Computed values

optB88-vdW//rev-vdW-DF2 predicts that the reaction CCHCC* → CCHC* + C* on Rh(211) (remark: not checked against measurements) has an energy of reaction with all species adsorbed separately of -0.57 eV.
ωB97M-V/SMD//B3LYP-D4 predicts that the aqueous cleavage of the Si-H bond of Si(OSiH3)3-H (a cluster model of silicon's native oxide) by acid hydrolysis with H3O⁺ (3 further explicit waters, etchant at 1 mol/L, associative path) (remark: this method missed its lab check; probably too high, as the hydronium must stay beside the bond) has a gas-phase electronic energy term in the Gibbs free energy barrier ΔG‡ at 25 °C of 137.4 kJ mol⁻¹, a solvation contribution to the Gibbs free energy of activation (implicit solvent, 25 °C) of -64.3 kJ mol⁻¹, a ΔZPVE term in ΔG‡ (25 °C) of 2.7 kJ mol⁻¹, a thermal enthalpy term in the activation free energy at 25 °C of -7.4 kJ mol⁻¹ and a −TΔS contribution to ΔG‡ at 25 °C of 72.8 kJ mol⁻¹.